| Formula | Symmetry | Case | Functional | Result | measured |
|---|---|---|---|---|---|
| ruthenium oxide (Ru<sub>2</sub>O<sub>5</sub>) | C2/c, No. 15 | - | r²SCAN | density 6.33 g/cm³; energy above competing phases -6 meV/atom; cohesive energy 4.84 eV/atom; states at Fermi level 0.05 per eV per atom | - |
| BC<sub>3</sub>Zr<sub>4</sub> | Pm-3m, No. 221 | - | r²SCAN | density 6.36 g/cm³; cohesive energy 7.32 eV/atom; states at Fermi level 0.248 per eV per atom | - |
| VZnAl2 | P4/mmm | no spin | r²SCAN | density 5.03 g/cm³; cohesive energy 3.54 eV/atom; states at Fermi level 0.529 per eV per atom | - |
| strontium holmium bismuth oxide (Sr<sub>2</sub>HoBiO<sub>6</sub>) | P2<sub>1</sub>/c, No. 14 | - | r²SCAN | density 7.27 g/cm³; energy above competing phases -50 meV/atom | - |
| Ni5Ga3 | Cmmm | - | r²SCAN | density 9.07 g/cm³; energy above competing phases -2 meV/atom; cohesive energy 4.31 eV/atom; states at Fermi level 0.48 per eV per atom | - |
| Sr2CdWO6 | P21/c | - | r²SCAN | density 6.90 g/cm³; energy above competing phases -14 meV/atom; cohesive energy 5.60 eV/atom | - |
| Ga₆Fe₆Tb | Immm | - | r²SCAN | density 8.19 g/cm³; energy above competing phases -6 meV/atom; states at Fermi level 0.41 per eV per atom | - |
| intermetallic ZrGa<sub>3</sub> | Pm-3m, No. 221 | - | r²SCAN | density 7.28 g/cm³; cohesive energy 4.03 eV/atom; states at Fermi level 0.36 per eV per atom | - |
| NSc<sub>4</sub>Si<sub>2</sub> | I4/mmm, No. 139 | - | r²SCAN | density 3.29 g/cm³; energy above competing phases 94 meV/atom; cohesive energy 5.43 eV/atom; states at Fermi level 0.72 per eV per atom | - |
| intermetallic ZrAu<sub>4</sub> | I4/m, No. 87 | - | r²SCAN | density 16.20 g/cm³; energy above competing phases 14 meV/atom; cohesive energy 4.29 eV/atom; states at Fermi level 0.30 per eV per atom | - |
| PrSn3 | Pm-3m | - | LDA | density 8.06 g/cm³; energy above competing phases -4 meV/atom; states at Fermi level 0.63 per eV per atom | - |
| CsCl-type GaRu | - | - | r²SCAN | density 10.52 g/cm³; energy above competing phases 7 meV/atom; cohesive energy 4.88 eV/atom; states at Fermi level 0.88 per eV per atom | - |
| BiInS<sub>2</sub>Se | Pnma, No. 62 | - | r²SCAN | density 6.06 g/cm³; energy above competing phases 14 meV/atom; cohesive energy 3.21 eV/atom | - |
| CsBiSiS4 | P21/c | - | r²SCAN | density 4.05 g/cm³; energy above competing phases -30 meV/atom; cohesive energy 3.73 eV/atom | density = 4.225 g/cm³ (monoclinic, 153 K, from X-ray cell) |
| magnesium cadmium selenide (MgCdSe<sub>2</sub>) | P-4m2, No. 115 | - | r2SCAN+rVV10 | density 4.50 g/cm³; energy above competing phases 14 meV/atom; cohesive energy 3.22 eV/atom | - |
| AlAsCdSe | R3m, No. 160 | - | r2SCAN+rVV10 | density 4.85 g/cm³; energy above competing phases 11 meV/atom; cohesive energy 3.37 eV/atom | - |
| Cd7SnSi8As4P12 | P1 | - | r2SCANh | density 4.25 g/cm³; energy above competing phases 59 meV/atom | - |
| V2Ru3In | P4/mmm | - | r²SCAN | density 9.95 g/cm³; energy above competing phases -11 meV/atom; cohesive energy 5.41 eV/atom; states at Fermi level 0.76 per eV per atom | - |
| AsFe<sub>8</sub>O<sub>32</sub>P<sub>7</sub> | P1, No. 1 | - | r2SCAN+U | density 2.71 g/cm³; energy above competing phases 32 meV/atom | - |
| Ge4Te3Se | R3m | - | r2SCAN+rVV10 | density 5.90 g/cm³; energy above competing phases 47 meV/atom; cohesive energy 3.36 eV/atom | - |
| Y2NiZn | Fm-3m | - | r²SCAN | density 6.03 g/cm³; energy above competing phases 51 meV/atom; cohesive energy 3.92 eV/atom; states at Fermi level 0.54 per eV per atom | - |
| As<sub>8</sub>AuO<sub>32</sub>Sr<sub>3</sub>Zr<sub>4</sub> | P1, No. 1 | - | PBEsol | density 4.46 g/cm³; energy above competing phases 84 meV/atom | - |
| strontium gold arsenide (SrAu<sub>2</sub>As<sub>4</sub>) | Fddd, No. 70 | - | r²SCAN | density 7.40 g/cm³; energy above competing phases 32 meV/atom; cohesive energy 3.31 eV/atom | - |
| lanthanum scandium palladium germanide (LaScPd<sub>2</sub>Ge<sub>2</sub>) | P-3m1, No. 164 | - | r²SCAN | density 7.52 g/cm³; cohesive energy 5.00 eV/atom; states at Fermi level 0.353 per eV per atom | - |
| zirconium antimonide (Zr<sub>3</sub>Sb) | Cmcm, No. 63 | - | r2SCAN+rVV10 | density 7.23 g/cm³; cohesive energy 5.72 eV/atom; states at Fermi level 0.743 per eV per atom | - |
| thortveitite-type manganese pyrovanadate | - | - | r2SCAN+U | density 3.84 g/cm³; energy above competing phases -16 meV/atom | density = 3.8 g/cm³ (thortveitite type, X-ray) |
| copper gallium sulfide (Cu<sub>3</sub>GaS<sub>4</sub>) | I-42m, No. 121 | - | r2SCAN+rVV10 | density 4.55 g/cm³; energy above competing phases 1 meV/atom; cohesive energy 3.98 eV/atom; states at Fermi level 0.72 per eV per atom | - |
| Ca2NdNbO6 | Pc | - | HSE06 | density 5.13 g/cm³; energy above competing phases -4 meV/atom | - |
| Ag<sub>3</sub>InO<sub>8</sub>P<sub>2</sub> | C2/m, No. 12 | - | r²SCAN | density 5.90 g/cm³; energy above competing phases 5 meV/atom; cohesive energy 4.56 eV/atom | - |
| orthorhombic strontium hafnate | Pnma, No. 62 | - | r2SCAN+rVV10 | density 7.71 g/cm³; energy above competing phases -51 meV/atom; cohesive energy 7.15 eV/atom | density = 7.6 g/cm³ (orthorhombic perovskite) |
| hafnium nickel silicide (Hf<sub>3</sub>Ni<sub>7</sub>Si<sub>4</sub>) | C2/m, No. 12 | - | r²SCAN | density 9.64 g/cm³; energy above competing phases 53 meV/atom; cohesive energy 5.77 eV/atom; states at Fermi level 0.62 per eV per atom | - |
| strontium titanium oxide (Sr<sub>3</sub>Ti<sub>2</sub>O<sub>6</sub>) | I4/mmm, No. 139 | - | r2SCAN+rVV10 | density 4.97 g/cm³; energy above competing phases 50 meV/atom; cohesive energy 6.20 eV/atom; states at Fermi level 0.27 per eV per atom | - |